First-principles data

HfO8Zr3 in I-42m, yttrium on the zirconium site (Y_Zr) (site 2 of 2), 16.7% Y substitution by DFT (r2SCAN) → unit-cell edge length a 5.140 Å, c lattice constant 10.43 Å, mean dopant-site bond length (CN = 4) 2.261 Å, relative change in mean atomic volume 2.358 %
GeSb2Te4 in R-3m, (10-11) surface, 7.3 Å film by DFT-PBEsol → work function Φ 4.86 eV
GaAl3PAs3 in R3m, Zn substituting for Ga, 1 in 4 by DFT-PBE → substitutional energy 0.91 eV
Ge5Si in Imm2, neutral germanium antisite on the silicon site (Ge_Si), in-plane strain: -0.75% biaxial, plane: (001), cell size: 54 atoms, μ_Ge at the Ge-rich limit by DFT (r2SCAN) (remark: doubtful: it includes the strain energy of another functional's geometry) → defect formation enthalpy ΔHf 0.04 eV
TiVO4 in Cmmm, (100) surface, 6.4 Å film by DFT-PBE → largest single-site spin moment (m_max) 0.967 μ_B
PtSe3TeTi, freestanding sheet by WC (remark: doubtful: it includes the strain energy of another functional's geometry) → formation energy -0.61 eV/atom
tistarite (O3Ti2) by DFT-PBEsol → unit-cell edge length a 5.044 Å, c lattice constant 13.89 Å, density 4.679 g/cc, mean distance to the closest neighbouring atom 2.000 Å, shortest interatomic distance 2.000 Å [experiment: a = 5.16, c = 13.57 Å, density 4.585 g/cm³ (X-ray density)]
tetragonal KHF2, Rb substituting for K, 1 in 8 by DFT (r2SCAN) → substitutional energy 0.10 eV
beta-tin Si in I41/amd, neutral Si vacancy, 32-atom cell by DFT-PBEsol → average outward relaxation of the first-neighbor shell around the defect 0.033 Å, greatest distance moved by any host atom 0.112 Å
As2Ga3P in Pmm2, sulfur on the arsenic site (S_As) (site 3 of 3), 1/8 substitution by DFT-PBEsol → unit-cell edge length a 3.939 Å, unit-cell parameter b 11.96 Å, c lattice constant 5.573 Å, mean dopant-site bond length (CN = 4) 2.462 Å, relative change in mean atomic volume 0.612 %
Ge3N8Si2Sn in Pm by DFT-PBE (remark: doubtful: it includes the strain energy of another functional's geometry) → mixing enthalpy with respect to P-6 Sn3Ge3N8 and P-6 Si3Ge3N8 58.67 meV atom⁻¹
MoO6W in Pm by optB88-vdW (remark: doubtful: it includes the strain energy of another functional's geometry) → formation energy -2.23 eV/atom